Simulation summary

Crystal & Symmetry & Functional & Result \\
\hline
orthorhombic Ti$_{4}$MnGa$_{3}$ & Pmm2, #25 & DFT-r2SCAN & ρλ figure of merit along the worst transport axis 143 ×10⁻¹⁶ Ω m²; charge-current spin polarization P$_{j}$ 6 % \\
monoclinic V$_{11}$CrB$_{8}$ & P2/m, #10 & DFT-r2SCAN & ρλ figure of merit along the worst transport axis 26.1 ×10⁻¹⁶ Ω m² \\
rhombohedral Hf$_{3}$NbC$_{4}$ & R-3m, #166 & DFT-r2SCAN & ρλ figure of merit along the worst transport axis 20.0 ×10⁻¹⁶ Ω m² \\
orthorhombic SrPtGa$_{4}$ & Cmcm, #63 & DFT-r2SCAN & ρλ figure of merit along the worst transport axis 24.7 ×10⁻¹⁶ Ω m² \\
La2CuSi & Amm2 & DFT-r2SCAN & ρλ figure of merit along the worst transport axis 34.5 ×10⁻¹⁶ Ω m²; charge-current spin polarization P$_{j}$ 29 % \\
tetragonal NiCuBi & P4/nmm, #129 & DFT-r2SCAN & ρλ figure of merit along the worst transport axis 11.3 ×10⁻¹⁶ Ω m² \\
orthorhombic InGaSn & Fmmm, #69 & DFT-r2SCAN & ρλ figure of merit along the worst transport axis 10.0 ×10⁻¹⁶ Ω m² \\
monoclinic Y$_{2}$Co & C2/m, #12 & DFT-r2SCAN & ρλ figure of merit along the worst transport axis 40.6 ×10⁻¹⁶ Ω m² \\
monoclinic Sr$_{2}$Ir$_{2}$Al & C2/c, #15 & DFT-r2SCAN & ρλ figure of merit along the worst transport axis 37.1 ×10⁻¹⁶ Ω m² \\
orthorhombic MgAgAu & Cmcm, #63 & DFT-r2SCAN & ρλ figure of merit along the worst transport axis 13.2 ×10⁻¹⁶ Ω m² \\
tetragonal VW$_{7}$ & P4/mmm, #123 & DFT-r2SCAN & ρλ figure of merit along the worst transport axis 10.8 ×10⁻¹⁶ Ω m² \\
monoclinic Ti$_{8}$InSb$_{2}$ & C2/m, #12 & DFT-r2SCAN & ρλ figure of merit along the worst transport axis 63.5 ×10⁻¹⁶ Ω m² \\
Y3CoC4 & P-1 & DFT-r2SCAN & ρλ figure of merit along the worst transport axis 46.7 ×10⁻¹⁶ Ω m² \\
orthorhombic La$_{2}$AuZn$_{5}$ & Cmcm, #63 & DFT-r2SCAN & ρλ figure of merit along the worst transport axis 31.5 ×10⁻¹⁶ Ω m² \\
tetragonal NiRhPtZn & I-4m2, #119 & DFT-r2SCAN & ρλ figure of merit along the worst transport axis 10.5 ×10⁻¹⁶ Ω m²; charge-current spin polarization P$_{j}$ 55 % \\
La4RhSn8 & Pmm2 & DFT-r2SCAN & ρλ figure of merit along the worst transport axis 82.9 ×10⁻¹⁶ Ω m² \\